Computed values

Task: estimate the PBEsol result for the (110) surface of TlBi in F-43m (14.5 Å film).
Answer: workfunction 4.2 eV

Q: What does LDA give for the (110) surface of NaLiSe in F-43m (9.2 Å film) (remark: doubtful: the cells may differ in a second way, such as a distortion that only some of them made, so their differences needn't come from the stated change)?
A: The calculated direct band gap is 2.385 eV.

Task: estimate the SevenNet-l3i5 (machine-learned potential) result for As substituting for Se (site 2 of 2) in a sheet of Al6Te2SSe3 (1 in 9).
Answer: energy of substitution 1.2 eV

Task: estimate the LDA result for Li3As in Fm-3m.
Answer: calculated maximum gap around the Fermi energy 1.143 eV and calculated gap between the highest occupied and lowest unoccupied levels 1.143 eV

Task: estimate the PBE+D3(BJ) result for a freestanding sheet of BiSb3Se3Te3 in Pm, No. 6 (3 layers) (remark: doubtful).
Answer: electron affinity χ 4.3 eV

Q: What does optB88-vdW give for CsSnICl2 in P4/mmm, No. 123?
A: The enthalpy of formation is -1.5 eV/atom.

Q: What does PBE give for a (100)-oriented Hf3ZrN4 surface in Imm2, No. 44 (4.8 Å film)?
A: The mean nearest-neighbour (NN) spacing is 2.112 Å, the slab thickness between the outermost nuclei is 3.053 Å and the shortest nearest-neighbor distance is 2.050 Å.

Task: estimate the PW91 result for PbVSe3 in P63/mmc, No. 194.
Answer: near-Fermi-level density of states (DOS, window half-width ≈ 0.4 eV) 0.746 states/eV per atom